With the RPA on formation and cohesion (on r2SCAN's orbitals), we obtain for Ba3O12Ta4 (space group P-6m2) a RPA energy of formation ΔEf of -3.07 eV atom⁻¹ and a cohesive energy in the random-phase approximation of 6.60 eV atom⁻¹.
Calculations on the (10-1) face of Ge2Os (space group C2/m) with r2SCAN meta-GGA yield a vacuum work function of 4.68 eV.
With HSE06 hybrid DFT, we obtain for CaO3Se (space group P21/c) a computed smallest direct band-gap energy Eg,dir of 6.07 eV.
With r2SCAN meta-GGA, we obtain for the (210) surface of MoNiSi (space group Pnma) (no spin) a vacuum work function of 4.87 eV.
With r2SCAN+rVV10, we obtain for the (0001) face of SbSiTe3 (space group R-3) a surface energy per unit area of 0.14 J/m^2.
With r2SCAN meta-GGA, we obtain for In3Na3O8Pd (space group C2/m) a modulus of rigidity (G) of 50 GPa and a modulus of elasticity of 127 GPa.
With r2SCAN meta-GGA, we obtain for the (312) face of CuAl2-type FeGe2 a surface energy per unit area of 1.23 J/m^2.
Calculations on the (102) surface of CdGaAlTe4 (space group I-4) with r2SCAN meta-GGA yield a surface energy per unit area of 0.41 J/m^2.